{"compound": "cubic ZrRh3B", "space_group": "Pm-3m", "method": "r²SCAN", "real part of the dielectric function at 633 nm": 12, "optical dielectric constant (imaginary part, 633 nm)": 16}
{"compound": "tetragonal MgPd2In", "space_group": "P4/mmm", "method": "r²SCAN", "real part of the dielectric function at 633 nm": -8.1, "optical dielectric constant (imaginary part, 633 nm)": 4.1}
{"compound": "monoclinic NbCuZn11", "space_group": "C2/m", "method": "r²SCAN", "real part of the dielectric function at 633 nm": 8.8, "optical dielectric constant (imaginary part, 633 nm)": 21}
{"compound": "trigonal Pt2GaSe3", "space_group": "P-3m1", "method": "r²SCAN+rVV10", "real part of the dielectric function at 633 nm": 4.2, "optical dielectric constant (imaginary part, 633 nm)": 21}
{"compound": "monoclinic TaNb4Au", "space_group": "P2/m", "method": "r²SCAN", "real part of the dielectric function at 633 nm": -9.0, "optical dielectric constant (imaginary part, 633 nm)": 27}
{"compound": "tetragonal SrPd3Te", "space_group": "I4mm", "method": "r²SCAN", "real part of the dielectric function at 633 nm": 2.6, "optical dielectric constant (imaginary part, 633 nm)": 14}
{"compound": "triclinic PdNF", "space_group": "P-1", "method": "r²SCAN+rVV10", "real part of the dielectric function at 633 nm": 5.2, "optical dielectric constant (imaginary part, 633 nm)": 1.9}
{"compound": "YNi2Ir3", "space_group": "P6/mmm", "method": "r²SCAN", "real part of the dielectric function at 633 nm": -12, "optical dielectric constant (imaginary part, 633 nm)": 30}
{"compound": "CuFe2Se4", "space_group": "Fd-3m", "method": "r²SCAN", "real part of the dielectric function at 633 nm": 2.4, "optical dielectric constant (imaginary part, 633 nm)": 11}
{"compound": "K2Hg2Bi", "space_group": "Immm", "method": "r²SCAN+rVV10", "real part of the dielectric function at 633 nm": 9.3, "optical dielectric constant (imaginary part, 633 nm)": 23}
{"compound": "hexagonal SrCo3B2", "space_group": "P6/mmm", "method": "r²SCAN", "real part of the dielectric function at 633 nm": 2.2, "optical dielectric constant (imaginary part, 633 nm)": 15}
{"compound": "rhombohedral RhPt3Al4", "space_group": "R3", "method": "r²SCAN", "real part of the dielectric function at 633 nm": 1.2, "optical dielectric constant (imaginary part, 633 nm)": 18}
{"compound": "orthorhombic Nb14WPt", "space_group": "Cmmm", "method": "r²SCAN", "real part of the dielectric function at 633 nm": -8.4, "optical dielectric constant (imaginary part, 633 nm)": 25}
{"compound": "Y2Rh3IrP4", "space_group": "P-4m2", "method": "r²SCAN", "real part of the dielectric function at 633 nm": 2.1, "optical dielectric constant (imaginary part, 633 nm)": 17}
{"compound": "monoclinic NiV2Se6", "space_group": "C2/m", "method": "r²SCAN+rVV10", "real part of the dielectric function at 633 nm": 9.1, "optical dielectric constant (imaginary part, 633 nm)": 14}
{"compound": "CaRu2P2", "space_group": "I4/mmm", "method": "r²SCAN", "real part of the dielectric function at 633 nm": 6.8, "optical dielectric constant (imaginary part, 633 nm)": 16}
{"compound": "monoclinic Ca2Ir2ZnGe3", "space_group": "Cm", "method": "r²SCAN", "real part of the dielectric function at 633 nm": -4.5, "optical dielectric constant (imaginary part, 633 nm)": 14}
{"compound": "orthorhombic NiIn3", "space_group": "Cmcm", "method": "r²SCAN", "real part of the dielectric function at 633 nm": -13, "optical dielectric constant (imaginary part, 633 nm)": 31}
{"compound": "SmAu2In", "space_group": "Fm-3m", "method": "r²SCAN", "real part of the dielectric function at 633 nm": -17, "optical dielectric constant (imaginary part, 633 nm)": 11}
{"compound": "hexagonal ErHg2", "space_group": "P6/mmm", "method": "r²SCAN", "real part of the dielectric function at 633 nm": -5.0, "optical dielectric constant (imaginary part, 633 nm)": 18}
{"compound": "Y4BiPTe2", "space_group": "P2/m", "method": "r²SCAN+rVV10", "real part of the dielectric function at 633 nm": 6.5, "optical dielectric constant (imaginary part, 633 nm)": 6.2}
{"compound": "tetragonal YTi4Ru5", "space_group": "P4/mmm", "method": "r²SCAN", "real part of the dielectric function at 633 nm": 15, "optical dielectric constant (imaginary part, 633 nm)": 37}
{"compound": "Y3Mg3Ag2Zn", "space_group": "P-62m", "method": "r²SCAN", "real part of the dielectric function at 633 nm": -11, "optical dielectric constant (imaginary part, 633 nm)": 16}
{"compound": "tetragonal Hf2RhCu", "space_group": "P4/mmm", "method": "r²SCAN", "real part of the dielectric function at 633 nm": -6.6, "optical dielectric constant (imaginary part, 633 nm)": 14}